cleavage of bromine from surface-bound AlBr<sub>2</sub>I, with AlBrI and Br both staying adsorbed, on Al<sub>3</sub>Ta(110) terminated by aluminum | harmonic transition-state theory on rev-vdW-DF2 (remark: this method missed its lab check on barriers) | log10(k<sub>1</sub>/s⁻¹), forward step, T = 200 °C 8.3 | log10(k<sub>1</sub>/s⁻¹), forward step, T = 300 °C 9.1 | log10(k<sub>1</sub>/s⁻¹), forward step, T = 400 °C 9.6 | log10(k<sub>rev</sub>/s⁻¹) at 300 °C, per site at unit coverages 11.6 | log10 γ at 300 °C, γ = reaction probability per gas-surface collision 0.0